Computed values

Si0.5Ge0.5(001)/SiO2 interface with Si0.5Ge0.5 pseudomorphically strained to Si, Si dangling bond (backed by two Si and one Ge, a model of the Pb1 centre) near the interface, 1.0 Å into the Si0.5Ge0.5 from interface 1, total charge -1, reaction: Si-H → H in one of that atom's back bonds by r²SCAN (remark: one path at one site in one model; the bonds that change differ from those named; only H's modes are counted, with one too many at the saddle; the same calculation in HSE06 missed its lab check) -> vibrational zero-point term in the forward activation barrier for ¹H -0.016 eV, ΔE_ZPE‡ (forward, D) -0.011 eV, ΔZPE of the reverse barrier with hydrogen -0.036 eV, zero-point energy correction to the reverse barrier for deuterium -0.025 eV, ZPE correction to the reaction energy (H) 0.020 eV, change in reaction energy due to zero-point energy, deuterated 0.014 eV